Simulation summary

Formula  Symmetry  System  Theory  Remark  Surface energy [J/m²]
Ga1 Pt1 Sc1(010)  Pnma, #62  6.5 Å film  PET-MAD-S 1.6 (machine-learned potential)  -  1.7
As1 Ru1 Se1(010)  P2_1/c, #14  9.1 Å film  HISS  doubtful: it includes the strain energy of another functional's geometry  1.3